Compound; Space group; Method; Remark; Result
SiC: 4H-SiC with 2 N and 1 O added, and 1 C and 1 Si removed, in charge state −1, structure fc7f30; -; PBEsol; -; energy difference ΔE with respect to the starting configuration -3.78 eV
monoclinic Ba1 F6 Zn2; C2/m; DFT (r2SCAN); -; "density 4.43 g cm⁻³; signed distance to the hull of all other phases (positive above) 52 meV per atom; cohesive energy of the solid 4.23 eV/atom"
MoSe2, doped with 10^20.7 cm⁻³ Nb, grown at 1100 °C with anion share 0.7; -; HSE06 defect energies with mass action; in holes, at the solubility limit; log₁₀(doping limit/cm⁻³) 20.94
cubic Ca1 Ni1; Pm-3m; DFT (r2SCAN); -; theoretical band gap 0.00 eV